Calculated properties

1. AgGaSeS (space group #9): r2SCAN+rVV10 total magnetic moment per atom 0.00 μ_B/atom
2. SbAs (space group R3m): LDA total magnetic moment per atom 0.00 μ_B/atom